Relaxed structures from a DFT study of Hf at the Σ17 (410)[001] symmetric tilt grain boundary in fcc Cu

They can include metastable forms and reference structures, such as a clean host or a free molecule. Learned potentials proposed many of the starting structures, and made any amorphous part.

A periodic cell (Cu161Hf), relaxed in r2SCAN with the first 27 atoms held:
162
Lattice="5.3635 -7.3714 0 5.3635 7.3714 0 0 0 23.923" pbc="T T T"
Cu 3.576 -4.219 0
Cu 7.151 -4.219 0
Cu 1.788 -2.368 0
Cu 5.363 -2.368 0
Cu 8.939 -2.368 0
Cu 3.576 -0.563 0
Cu 7.151 -0.563 0
Cu 5.363 3.152 0
Cu 5.363 6.808 0
Cu 5.363 -5.794 1.153
Cu 3.576 1.577 1.153
Cu 7.151 1.577 1.153
Cu 1.788 -0.205 1.53
Cu 5.363 -0.205 1.53
Cu 8.939 -0.205 1.53
Cu 3.576 -2.046 1.851
Cu 7.151 -2.046 1.851
Cu 5.363 5.325 1.851
Cu 3.576 -2.046 22.072
Cu 7.151 -2.046 22.072
Cu 5.363 5.325 22.072
Cu 1.788 -0.205 22.393
Cu 5.363 -0.205 22.393
Cu 8.939 -0.205 22.393
Cu 5.363 -5.794 22.77
Cu 3.576 1.577 22.77
Cu 7.151 1.577 22.77
Cu 5.364 -3.66 2.189
Cu 3.576 3.71 2.189
Cu 7.151 3.71 2.19
Cu 1.787 2.008 2.728
Cu 5.364 2.009 2.73
Cu 8.941 2.007 2.727
Cu 5.364 -7.179 3.199
Cu 3.578 0.19 3.2
Cu 7.151 0.19 3.201
Cu 1.791 -1.551 3.606
Cu 5.366 -1.555 3.61
Cu 8.939 -1.551 3.606
Cu 3.579 -3.253 4.019
Cu 7.152 -3.254 4.019
Cu 5.364 4.122 4.019
Cu 5.366 -4.967 4.428
Cu 3.574 2.402 4.426
Cu 7.157 2.403 4.425
Cu 5.366 0.647 4.881
Cu 1.792 0.653 4.882
Cu 8.941 0.652 4.883
Cu 3.581 -1.102 5.345
Cu 7.155 -1.103 5.347
Cu 5.367 6.277 5.338
Cu 5.369 -2.829 5.774
Cu 3.578 4.543 5.765
Cu 7.159 4.543 5.763
Cu 3.58 -4.548 6.177
Cu 7.156 -4.548 6.176
Cu 5.369 2.812 6.158
Cu 5.368 -6.269 6.596
Cu 3.584 1.094 6.593
Cu 7.154 1.093 6.594
Cu 1.793 -0.65 7.042
Cu 8.947 -0.65 7.045
Cu 5.371 -0.662 7.055
Cu 3.583 -2.411 7.519
Cu 7.16 -2.412 7.521
Cu 5.37 4.954 7.482
Cu 5.371 -4.121 7.933
Cu 3.595 3.241 7.916
Cu 7.146 3.24 7.916
Cu 5.371 1.535 8.336
Cu 1.799 1.551 8.33
Cu 8.943 1.552 8.331
Cu 3.579 -0.201 8.731
Cu 7.166 -0.199 8.732
Cu 5.372 7.178 8.728
Cu 1.762 -2.001 9.171
Cu 5.371 -2.024 9.247
Cu 8.985 -2.002 9.179
Cu 3.538 -3.714 9.766
Cu 7.205 -3.713 9.766
Cu 5.372 3.659 9.76
Cu 5.373 -5.31 10.096
Cu 3.61 2.014 10.09
Cu 7.136 2.012 10.09
Cu 1.78 0.229 10.402
Cu 5.372 0.155 10.423
Cu 8.969 0.225 10.405
Cu 3.475 -1.548 10.784
Cu 7.263 -1.545 10.784
Cu 5.383 5.801 10.805
Cu 5.376 -6.793 11.957
Hf 5.372 -3.116 11.956
Cu 3.601 0.534 11.959
Cu 7.147 0.535 11.959
Cu 1.873 2.297 11.96
Cu 5.371 2.349 11.959
Cu 8.876 2.295 11.962
Cu 3.586 4.202 11.951
Cu 7.165 4.195 11.979
Cu 3.481 -1.546 13.139
Cu 7.266 -1.548 13.136
Cu 5.37 5.801 13.114
Cu 1.778 0.228 13.516
Cu 5.372 0.159 13.496
Cu 8.967 0.228 13.514
Cu 5.373 -5.311 13.819
Cu 3.608 2.012 13.83
Cu 7.134 2.014 13.828
Cu 3.541 -3.713 14.158
Cu 7.204 -3.714 14.158
Cu 5.368 3.658 14.158
Cu 1.759 -2.003 14.743
Cu 5.374 -2.021 14.674
Cu 8.982 -2.001 14.747
Cu 3.578 -0.2 15.189
Cu 7.165 -0.199 15.187
Cu 5.37 7.177 15.191
Cu 5.37 1.535 15.586
Cu 1.798 1.552 15.59
Cu 8.944 1.553 15.59
Cu 5.371 -4.122 15.985
Cu 3.593 3.239 16.004
Cu 7.144 3.239 16.003
Cu 3.582 -2.41 16.401
Cu 7.16 -2.411 16.403
Cu 5.369 4.954 16.437
Cu 5.37 -0.66 16.865
Cu 1.792 -0.65 16.876
Cu 8.946 -0.648 16.879
Cu 5.369 -6.269 17.325
Cu 3.583 1.093 17.328
Cu 7.153 1.093 17.327
Cu 3.58 -4.547 17.744
Cu 7.156 -4.547 17.746
Cu 5.369 2.813 17.762
Cu 5.367 -2.83 18.146
Cu 3.577 4.544 18.157
Cu 7.158 4.544 18.157
Cu 3.58 -1.101 18.575
Cu 7.153 -1.1 18.576
Cu 5.368 6.279 18.583
Cu 5.366 0.648 19.038
Cu 1.792 0.652 19.038
Cu 8.94 0.652 19.038
Cu 5.365 -4.967 19.494
Cu 3.575 2.403 19.495
Cu 7.157 2.404 19.496
Cu 3.578 -3.252 19.904
Cu 7.152 -3.252 19.904
Cu 5.365 4.123 19.903
Cu 1.791 -1.55 20.314
Cu 5.365 -1.554 20.31
Cu 8.939 -1.55 20.314
Cu 5.364 -7.178 20.723
Cu 3.579 0.191 20.722
Cu 7.151 0.191 20.722
Cu 1.788 2.008 21.194
Cu 5.365 2.01 21.192
Cu 8.941 2.007 21.194
Cu 5.364 -3.66 21.732
Cu 3.576 3.711 21.731
Cu 7.151 3.711 21.731

A periodic cell (Cu162Hf), relaxed in r2SCAN with the first 27 atoms held:
163
Lattice="5.3635 -7.3714 0 5.3635 7.3714 0 0 0 23.923" pbc="T T T"
Cu 3.576 -4.219 0
Cu 7.151 -4.219 0
Cu 1.788 -2.368 0
Cu 5.363 -2.368 0
Cu 8.939 -2.368 0
Cu 3.576 -0.563 0
Cu 7.151 -0.563 0
Cu 5.363 3.152 0
Cu 5.363 6.808 0
Cu 5.363 -5.794 1.153
Cu 3.576 1.577 1.153
Cu 7.151 1.577 1.153
Cu 1.788 -0.205 1.53
Cu 5.363 -0.205 1.53
Cu 8.939 -0.205 1.53
Cu 3.576 -2.046 1.851
Cu 7.151 -2.046 1.851
Cu 5.363 5.325 1.851
Cu 3.576 -2.046 22.072
Cu 7.151 -2.046 22.072
Cu 5.363 5.325 22.072
Cu 1.788 -0.205 22.393
Cu 5.363 -0.205 22.393
Cu 8.939 -0.205 22.393
Cu 5.363 -5.794 22.77
Cu 3.576 1.577 22.77
Cu 7.151 1.577 22.77
Cu 5.364 -3.66 2.178
Cu 3.575 3.711 2.18
Cu 7.152 3.71 2.18
Cu 1.786 2.007 2.716
Cu 5.364 2.006 2.725
Cu 8.943 2.007 2.716
Cu 5.365 -7.185 3.19
Cu 3.579 0.187 3.194
Cu 7.15 0.187 3.195
Cu 1.796 -1.556 3.597
Cu 5.366 -1.557 3.601
Cu 8.935 -1.555 3.597
Cu 3.586 -3.257 4.004
Cu 7.146 -3.257 4.004
Cu 5.365 4.122 3.999
Cu 5.366 -4.972 4.411
Cu 3.567 2.399 4.405
Cu 7.165 2.399 4.404
Cu 1.788 0.646 4.863
Cu 5.367 0.638 4.873
Cu 8.944 0.645 4.864
Cu 3.588 -1.11 5.335
Cu 7.149 -1.111 5.337
Cu 5.368 6.263 5.318
Cu 3.564 4.535 5.742
Cu 7.174 4.535 5.74
Cu 5.369 -2.831 5.761
Cu 5.37 2.817 6.099
Cu 3.593 -4.552 6.156
Cu 7.144 -4.552 6.155
Cu 5.369 -6.281 6.575
Cu 3.572 1.085 6.558
Cu 7.168 1.085 6.561
Cu 1.79 -0.672 7.011
Cu 8.952 -0.672 7.014
Cu 5.372 -0.668 7.063
Cu 5.371 4.92 7.441
Cu 3.599 -2.415 7.518
Cu 7.147 -2.415 7.52
Cu 5.372 -4.115 7.922
Cu 3.575 3.232 7.877
Cu 7.168 3.231 7.878
Cu 5.37 1.584 8.211
Cu 1.793 1.522 8.29
Cu 8.951 1.523 8.293
Cu 3.554 -0.215 8.703
Cu 7.193 -0.214 8.705
Cu 5.373 7.132 8.694
Cu 1.742 -2.033 9.134
Cu 9.008 -2.033 9.14
Cu 5.372 -2.005 9.313
Cu 3.569 -3.759 9.731
Cu 7.177 -3.76 9.731
Cu 5.374 3.628 9.742
Cu 5.374 -5.407 10.013
Cu 3.58 2.015 10.054
Cu 7.168 2.017 10.057
Cu 5.374 0.37 10.205
Cu 1.78 0.198 10.391
Cu 8.972 0.194 10.394
Cu 3.387 -1.624 10.772
Cu 7.355 -1.621 10.768
Cu 5.385 5.782 10.801
Cu 5.378 -6.78 11.956
Hf 5.373 -3.485 11.956
Cu 5.372 -1.078 11.96
Cu 3.628 0.511 11.958
Cu 7.119 0.511 11.96
Cu 1.964 2.227 11.961
Cu 8.787 2.223 11.965
Cu 5.372 2.327 11.96
Cu 7.111 4.144 11.972
Cu 3.642 4.152 11.952
Cu 7.359 -1.627 13.147
Cu 5.37 5.779 13.117
Cu 3.388 -1.621 13.153
Cu 1.776 0.196 13.527
Cu 8.97 0.195 13.525
Cu 5.371 0.373 13.712
Cu 5.372 -5.408 13.899
Cu 3.576 2.014 13.866
Cu 7.164 2.016 13.864
Cu 3.569 -3.758 14.19
Cu 7.175 -3.761 14.191
Cu 5.366 3.625 14.179
Cu 5.374 -2.002 14.606
Cu 1.737 -2.034 14.783
Cu 9.003 -2.034 14.785
Cu 3.551 -0.215 15.217
Cu 7.192 -0.215 15.213
Cu 5.37 7.13 15.225
Cu 1.789 1.522 15.629
Cu 8.951 1.524 15.627
Cu 5.37 1.582 15.71
Cu 5.37 -4.115 15.995
Cu 3.571 3.23 16.044
Cu 7.167 3.231 16.043
Cu 3.596 -2.415 16.401
Cu 7.145 -2.415 16.404
Cu 5.368 4.92 16.478
Cu 1.788 -0.671 16.907
Cu 5.37 -0.667 16.857
Cu 8.95 -0.67 16.909
Cu 5.368 -6.281 17.345
Cu 3.569 1.085 17.361
Cu 7.167 1.084 17.36
Cu 3.594 -4.551 17.765
Cu 7.143 -4.551 17.766
Cu 5.369 2.817 17.82
Cu 5.367 -2.832 18.159
Cu 3.563 4.536 18.179
Cu 7.172 4.536 18.179
Cu 3.586 -1.108 18.585
Cu 7.147 -1.108 18.586
Cu 5.368 6.265 18.603
Cu 5.366 0.639 19.045
Cu 1.788 0.645 19.057
Cu 8.945 0.645 19.057
Cu 5.365 -4.973 19.511
Cu 3.567 2.4 19.516
Cu 7.164 2.4 19.517
Cu 3.584 -3.256 19.918
Cu 7.146 -3.255 19.918
Cu 5.365 4.123 19.923
Cu 1.795 -1.555 20.324
Cu 5.365 -1.556 20.319
Cu 8.935 -1.554 20.324
Cu 5.364 -7.184 20.733
Cu 3.579 0.188 20.727
Cu 7.15 0.187 20.728
Cu 1.786 2.008 21.206
Cu 5.365 2.007 21.197
Cu 8.942 2.007 21.206
Cu 5.364 -3.66 21.743
Cu 3.576 3.711 21.741
Cu 7.152 3.711 21.742

A periodic cell (Cu161Hf), relaxed in r2SCAN with the first 27 atoms held:
162
Lattice="5.3635 -7.3714 0 5.3635 7.3714 0 0 0 23.923" pbc="T T T"
Cu 3.576 -4.219 0
Cu 7.151 -4.219 0
Cu 1.788 -2.368 0
Cu 5.363 -2.368 0
Cu 8.939 -2.368 0
Cu 3.576 -0.563 0
Cu 7.151 -0.563 0
Cu 5.363 3.152 0
Cu 5.363 6.808 0
Cu 5.363 -5.794 1.153
Cu 3.576 1.577 1.153
Cu 7.151 1.577 1.153
Cu 1.788 -0.205 1.53
Cu 5.363 -0.205 1.53
Cu 8.939 -0.205 1.53
Cu 3.576 -2.046 1.851
Cu 7.151 -2.046 1.851
Cu 5.363 5.325 1.851
Cu 3.576 -2.046 22.072
Cu 7.151 -2.046 22.072
Cu 5.363 5.325 22.072
Cu 1.788 -0.205 22.393
Cu 5.363 -0.205 22.393
Cu 8.939 -0.205 22.393
Cu 5.363 -5.794 22.77
Cu 3.576 1.577 22.77
Cu 7.151 1.577 22.77
Cu 5.363 -3.659 2.183
Cu 3.578 3.712 2.182
Cu 7.151 3.713 2.185
Cu 1.789 2.016 2.72
Cu 5.365 2.011 2.723
Cu 8.938 2.012 2.723
Cu 5.365 -7.172 3.192
Cu 3.577 0.199 3.193
Cu 7.153 0.196 3.189
Cu 1.79 -1.544 3.604
Cu 5.367 -1.549 3.599
Cu 8.941 -1.549 3.599
Cu 3.574 -3.247 4.011
Cu 7.154 -3.249 4.008
Cu 5.367 4.125 4.011
Cu 5.361 -4.958 4.417
Cu 3.583 2.413 4.418
Cu 7.154 2.409 4.42
Cu 1.791 0.673 4.866
Cu 5.369 0.655 4.872
Cu 8.941 0.655 4.872
Cu 3.586 -1.084 5.324
Cu 7.156 -1.092 5.323
Cu 5.363 6.288 5.325
Cu 5.366 -2.817 5.751
Cu 3.583 4.553 5.751
Cu 7.156 4.557 5.755
Cu 3.568 -4.544 6.162
Cu 7.156 -4.529 6.159
Cu 5.383 2.826 6.163
Cu 5.355 -6.256 6.578
Cu 3.595 1.115 6.577
Cu 7.158 1.087 6.58
Cu 1.795 -0.611 7.003
Cu 5.373 -0.646 7.049
Cu 8.945 -0.646 7.05
Cu 3.583 -2.39 7.472
Cu 7.159 -2.375 7.477
Cu 5.373 4.981 7.471
Cu 5.336 -4.106 7.896
Cu 7.16 3.243 7.917
Cu 3.619 3.265 7.894
Cu 5.4 1.545 8.329
Cu 8.918 1.546 8.329
Cu 1.796 1.576 8.29
Cu 3.583 -0.162 8.715
Cu 5.375 7.21 8.715
Cu 7.16 -0.213 8.754
Cu 1.798 -1.95 9.077
Cu 5.31 -2 9.219
Cu 9.011 -1.998 9.218
Cu 7.163 -3.691 9.585
Cu 3.501 -3.681 9.759
Cu 5.456 3.692 9.754
Cu 5.311 -5.29 10.066
Cu 7.16 1.991 10.127
Cu 3.647 2.081 10.065
Cu 5.359 0.173 10.427
Cu 8.966 0.171 10.427
Cu 1.799 0.338 10.379
Cu 7.159 -1.641 10.776
Cu 3.398 -1.502 10.778
Cu 5.565 5.867 10.778
Cu 5.152 -2.975 11.704
Cu 3.802 4.391 11.683
Cu 5.367 -6.801 11.976
Hf 7.159 -4.765 12.022
Cu 7.161 0.471 11.967
Cu 3.593 0.572 11.975
Cu 5.355 2.349 11.978
Cu 8.968 2.343 11.979
Cu 7.166 4.162 12.046
Cu 7.161 -1.781 13.085
Cu 3.572 -1.594 13.112
Cu 5.378 5.771 13.11
Cu 5.382 0.139 13.501
Cu 8.937 0.139 13.502
Cu 1.796 0.179 13.518
Cu 7.158 1.986 13.808
Cu 5.328 -5.392 13.928
Cu 3.626 1.98 13.928
Cu 3.563 -3.739 14.179
Cu 5.388 3.631 14.184
Cu 7.159 -3.756 14.445
Cu 5.365 -2.054 14.727
Cu 1.794 -2.041 14.718
Cu 8.951 -2.05 14.732
Cu 3.593 -0.251 15.191
Cu 7.158 -0.27 15.156
Cu 5.361 7.12 15.191
Cu 1.795 1.48 15.631
Cu 5.409 1.492 15.611
Cu 8.905 1.494 15.61
Cu 7.156 3.209 16.002
Cu 5.326 -4.159 16.06
Cu 3.627 3.212 16.059
Cu 3.57 -2.436 16.428
Cu 5.382 4.936 16.43
Cu 7.157 -2.408 16.495
Cu 1.794 -0.688 16.883
Cu 5.371 -0.688 16.882
Cu 8.941 -0.686 16.883
Cu 5.357 -6.313 17.336
Cu 7.156 1.048 17.346
Cu 3.591 1.058 17.338
Cu 3.56 -4.58 17.77
Cu 7.156 -4.575 17.764
Cu 5.388 2.791 17.77
Cu 5.354 -2.849 18.181
Cu 3.591 4.522 18.181
Cu 7.156 4.52 18.17
Cu 3.578 -1.12 18.593
Cu 7.154 -1.114 18.615
Cu 5.368 6.252 18.593
Cu 1.79 0.631 19.04
Cu 5.365 0.626 19.052
Cu 8.944 0.626 19.052
Cu 5.362 -4.988 19.5
Cu 3.582 2.383 19.5
Cu 7.153 2.379 19.511
Cu 3.574 -3.268 19.918
Cu 7.153 -3.268 19.915
Cu 5.369 4.104 19.918
Cu 1.789 -1.562 20.32
Cu 5.363 -1.565 20.326
Cu 8.943 -1.564 20.326
Cu 5.367 -7.189 20.729
Cu 3.573 0.183 20.729
Cu 7.153 0.183 20.739
Cu 1.788 1.998 21.192
Cu 5.364 1.998 21.199
Cu 8.941 1.998 21.2
Cu 5.365 -3.665 21.737
Cu 3.575 3.706 21.738
Cu 7.152 3.707 21.738

A periodic cell (Cu161Hf), relaxed in r2SCAN with the first 27 atoms held:
162
Lattice="5.3635 -7.3714 0 5.3635 7.3714 0 0 0 23.923" pbc="T T T"
Cu 3.576 -4.219 0
Cu 7.151 -4.219 0
Cu 1.788 -2.368 0
Cu 5.363 -2.368 0
Cu 8.939 -2.368 0
Cu 3.576 -0.563 0
Cu 7.151 -0.563 0
Cu 5.363 3.152 0
Cu 5.363 6.808 0
Cu 5.363 -5.794 1.153
Cu 3.576 1.577 1.153
Cu 7.151 1.577 1.153
Cu 1.788 -0.205 1.53
Cu 5.363 -0.205 1.53
Cu 8.939 -0.205 1.53
Cu 3.576 -2.046 1.851
Cu 7.151 -2.046 1.851
Cu 5.363 5.325 1.851
Cu 3.576 -2.046 22.072
Cu 7.151 -2.046 22.072
Cu 5.363 5.325 22.072
Cu 1.788 -0.205 22.393
Cu 5.363 -0.205 22.393
Cu 8.939 -0.205 22.393
Cu 5.363 -5.794 22.77
Cu 3.576 1.577 22.77
Cu 7.151 1.577 22.77
Cu 5.367 -3.666 2.185
Cu 3.573 3.705 2.186
Cu 7.151 3.705 2.181
Cu 1.788 1.991 2.727
Cu 5.362 2 2.721
Cu 8.942 1.999 2.72
Cu 5.368 -7.195 3.193
Cu 3.573 0.176 3.192
Cu 7.152 0.183 3.19
Cu 1.79 -1.573 3.596
Cu 5.36 -1.568 3.596
Cu 8.947 -1.567 3.596
Cu 3.579 -3.274 4.004
Cu 7.153 -3.273 4.003
Cu 5.365 4.098 4.005
Cu 5.37 -4.997 4.418
Cu 3.573 2.374 4.418
Cu 7.154 2.383 4.412
Cu 1.79 0.61 4.881
Cu 5.359 0.63 4.864
Cu 8.95 0.63 4.865
Cu 3.571 -1.131 5.33
Cu 7.156 -1.129 5.296
Cu 5.377 6.24 5.332
Cu 5.366 -2.863 5.742
Cu 3.584 4.509 5.743
Cu 7.156 4.511 5.75
Cu 3.593 -4.588 6.149
Cu 7.157 -4.6 6.148
Cu 5.357 2.784 6.149
Cu 5.382 -6.324 6.592
Cu 3.568 1.046 6.591
Cu 7.156 1.053 6.556
Cu 5.38 -0.682 6.997
Cu 8.934 -0.682 6.997
Cu 1.797 -0.712 7.081
Cu 7.159 -2.456 7.428
Cu 3.596 -2.459 7.484
Cu 5.36 4.913 7.484
Cu 5.398 -4.183 7.902
Cu 3.556 3.19 7.902
Cu 7.158 3.176 7.86
Cu 5.361 1.51 8.301
Cu 8.955 1.511 8.301
Cu 1.797 1.463 8.368
Cu 3.624 -0.277 8.734
Cu 7.159 -0.226 8.698
Cu 5.333 7.094 8.73
Cu 5.454 -2.04 9.112
Cu 8.868 -2.042 9.115
Cu 1.8 -2.137 9.207
Cu 3.608 -3.743 9.678
Cu 5.35 3.624 9.676
Cu 7.158 -3.761 9.75
Cu 5.362 -5.365 10.099
Cu 3.593 2.009 10.1
Cu 7.164 2.041 10.061
Cu 5.421 0.203 10.38
Cu 8.905 0.196 10.377
Hf 1.794 -0.045 10.709
Cu 3.867 -1.692 10.82
Cu 7.158 -1.618 10.824
Cu 5.098 5.674 10.818
Cu 7.166 4.379 11.73
Cu 7.166 0.588 11.96
Cu 3.799 0.658 12.048
Cu 1.794 2.396 11.995
Cu 5.452 2.481 11.953
Cu 8.871 2.482 11.953
Cu 5.157 -6.712 12.051
Cu 5.402 -3.169 12.224
Cu 3.551 4.2 12.218
Cu 3.497 -1.505 13.097
Cu 7.161 -1.547 13.147
Cu 5.466 5.862 13.093
Cu 1.797 0.322 13.495
Cu 5.451 0.216 13.599
Cu 8.871 0.216 13.604
Cu 7.16 2.059 13.841
Cu 5.334 -5.269 13.876
Cu 3.621 2.103 13.872
Cu 3.541 -3.655 14.179
Cu 7.159 -3.682 14.213
Cu 5.415 3.715 14.18
Cu 5.336 -2 14.701
Cu 8.984 -2.001 14.7
Cu 1.797 -1.934 14.76
Cu 3.579 -0.154 15.181
Cu 5.378 7.216 15.18
Cu 7.159 -0.209 15.258
Cu 1.795 1.589 15.618
Cu 5.384 1.585 15.62
Cu 8.932 1.585 15.622
Cu 5.358 -4.092 16.028
Cu 3.595 3.279 16.026
Cu 7.158 3.286 16.009
Cu 3.577 -2.374 16.428
Cu 7.159 -2.394 16.426
Cu 5.375 4.997 16.428
Cu 1.794 -0.612 16.89
Cu 5.355 -0.638 16.879
Cu 8.96 -0.639 16.878
Cu 5.364 -6.252 17.337
Cu 3.585 1.12 17.338
Cu 7.157 1.122 17.348
Cu 3.576 -4.522 17.77
Cu 7.156 -4.524 17.768
Cu 5.374 2.848 17.769
Cu 5.364 -2.806 18.168
Cu 3.584 4.565 18.168
Cu 7.155 4.569 18.168
Cu 3.577 -1.08 18.594
Cu 7.156 -1.08 18.58
Cu 5.371 6.291 18.593
Cu 1.79 0.671 19.049
Cu 5.366 0.664 19.044
Cu 8.944 0.664 19.043
Cu 5.366 -4.953 19.505
Cu 3.578 2.417 19.504
Cu 7.155 2.418 19.509
Cu 3.576 -3.238 19.915
Cu 7.154 -3.236 19.912
Cu 5.367 4.132 19.914
Cu 1.789 -1.541 20.323
Cu 5.367 -1.541 20.319
Cu 8.94 -1.541 20.318
Cu 5.364 -7.17 20.728
Cu 3.576 0.201 20.729
Cu 7.153 0.199 20.726
Cu 1.789 2.018 21.203
Cu 5.364 2.014 21.199
Cu 8.941 2.014 21.199
Cu 5.363 -3.657 21.735
Cu 3.578 3.715 21.735
Cu 7.152 3.715 21.74

A periodic cell (Cu161Hf), relaxed in r2SCAN with the first 27 atoms held:
162
Lattice="5.3635 -7.3714 0 5.3635 7.3714 0 0 0 23.923" pbc="T T T"
Cu 3.576 -4.219 0
Cu 7.151 -4.219 0
Cu 1.788 -2.368 0
Cu 5.363 -2.368 0
Cu 8.939 -2.368 0
Cu 3.576 -0.563 0
Cu 7.151 -0.563 0
Cu 5.363 3.152 0
Cu 5.363 6.808 0
Cu 5.363 -5.794 1.153
Cu 3.576 1.577 1.153
Cu 7.151 1.577 1.153
Cu 1.788 -0.205 1.53
Cu 5.363 -0.205 1.53
Cu 8.939 -0.205 1.53
Cu 3.576 -2.046 1.851
Cu 7.151 -2.046 1.851
Cu 5.363 5.325 1.851
Cu 3.576 -2.046 22.072
Cu 7.151 -2.046 22.072
Cu 5.363 5.325 22.072
Cu 1.788 -0.205 22.393
Cu 5.363 -0.205 22.393
Cu 8.939 -0.205 22.393
Cu 5.363 -5.794 22.77
Cu 3.576 1.577 22.77
Cu 7.151 1.577 22.77
Cu 5.365 -3.663 2.186
Cu 3.573 3.708 2.186
Cu 7.154 3.708 2.185
Cu 1.791 2.006 2.723
Cu 5.364 2.003 2.718
Cu 8.938 2.006 2.724
Cu 5.365 -7.18 3.192
Cu 3.58 0.184 3.197
Cu 7.149 0.184 3.196
Cu 1.792 -1.555 3.602
Cu 5.365 -1.564 3.606
Cu 8.94 -1.555 3.601
Cu 3.576 -3.26 4.014
Cu 7.156 -3.26 4.013
Cu 5.366 4.106 3.997
Cu 5.366 -4.973 4.42
Cu 3.587 2.39 4.421
Cu 7.146 2.39 4.422
Cu 1.8 0.645 4.868
Cu 5.367 0.634 4.874
Cu 8.934 0.645 4.867
Cu 3.584 -1.113 5.341
Cu 7.154 -1.114 5.339
Cu 5.367 6.264 5.315
Cu 3.599 4.533 5.744
Cu 7.138 4.534 5.744
Cu 5.37 -2.845 5.771
Cu 3.555 -4.569 6.154
Cu 7.184 -4.571 6.154
Cu 5.37 2.796 6.162
Cu 5.368 -6.301 6.557
Cu 3.595 1.071 6.6
Cu 7.145 1.073 6.6
Cu 1.795 -0.633 7.03
Cu 8.944 -0.633 7.03
Cu 5.373 -0.696 7.068
Cu 3.535 -2.443 7.493
Cu 7.208 -2.443 7.493
Cu 5.371 4.977 7.462
Cu 5.372 -4.184 7.848
Cu 3.64 3.227 7.921
Cu 7.103 3.228 7.922
Cu 5.371 1.483 8.346
Cu 1.807 1.585 8.33
Cu 8.934 1.584 8.331
Cu 5.373 7.234 8.725
Cu 3.56 -0.208 8.775
Cu 7.185 -0.208 8.777
Cu 1.732 -1.963 9.148
Cu 9.015 -1.96 9.147
Hf 5.372 -2.136 9.435
Cu 3.354 -3.75 9.825
Cu 7.394 -3.75 9.821
Cu 5.37 3.675 9.784
Cu 5.376 -5.146 10.134
Cu 3.679 1.954 10.104
Cu 7.065 1.958 10.107
Cu 1.755 0.3 10.407
Cu 8.992 0.303 10.409
Cu 5.372 0.185 10.551
Cu 5.375 5.836 10.812
Cu 3.301 -1.579 10.903
Cu 7.449 -1.581 10.902
Cu 5.374 -6.755 11.962
Cu 3.542 0.559 11.998
Cu 7.2 0.556 11.997
Cu 1.816 2.391 11.997
Cu 5.37 2.357 12.005
Cu 8.928 2.387 11.998
Cu 5.369 -3.169 12.122
Cu 3.644 4.192 12.133
Cu 7.101 4.188 12.128
Cu 5.373 5.823 13.125
Cu 3.618 -1.577 13.171
Cu 7.124 -1.578 13.169
Cu 1.777 0.208 13.524
Cu 5.37 0.208 13.505
Cu 8.966 0.206 13.521
Cu 3.583 2.041 13.846
Cu 7.158 2.039 13.846
Cu 5.371 -5.333 13.858
Cu 3.584 -3.716 14.207
Cu 7.156 -3.716 14.207
Cu 5.372 3.672 14.185
Cu 1.793 -2.004 14.713
Cu 8.948 -2.006 14.712
Cu 5.371 -2.007 14.761
Cu 3.582 -0.186 15.195
Cu 7.158 -0.187 15.193
Cu 5.37 7.174 15.204
Cu 1.797 1.547 15.609
Cu 5.369 1.549 15.597
Cu 8.944 1.546 15.607
Cu 5.369 -4.124 16.021
Cu 3.586 3.251 16.011
Cu 7.153 3.251 16.011
Cu 3.574 -2.401 16.427
Cu 7.166 -2.402 16.428
Cu 5.369 4.969 16.423
Cu 1.793 -0.652 16.878
Cu 8.943 -0.653 16.877
Cu 5.368 -0.646 16.885
Cu 5.368 -6.274 17.337
Cu 3.581 1.099 17.337
Cu 7.155 1.099 17.336
Cu 3.579 -4.545 17.759
Cu 7.157 -4.544 17.76
Cu 5.368 2.823 17.759
Cu 5.366 -2.822 18.162
Cu 3.583 4.546 18.164
Cu 7.152 4.546 18.163
Cu 3.578 -1.095 18.588
Cu 7.155 -1.095 18.587
Cu 5.367 6.277 18.586
Cu 1.79 0.653 19.042
Cu 5.366 0.653 19.046
Cu 8.943 0.652 19.041
Cu 5.365 -4.965 19.502
Cu 3.577 2.405 19.501
Cu 7.154 2.404 19.5
Cu 3.576 -3.249 19.909
Cu 7.152 -3.249 19.91
Cu 5.366 4.122 19.909
Cu 8.941 -1.55 20.317
Cu 1.789 -1.55 20.317
Cu 5.364 -1.55 20.318
Cu 5.364 -7.178 20.728
Cu 3.576 0.194 20.726
Cu 7.154 0.194 20.726
Cu 1.789 2.008 21.197
Cu 5.365 2.011 21.197
Cu 8.939 2.009 21.196
Cu 5.364 -3.66 21.735
Cu 3.576 3.712 21.735
Cu 7.152 3.712 21.734
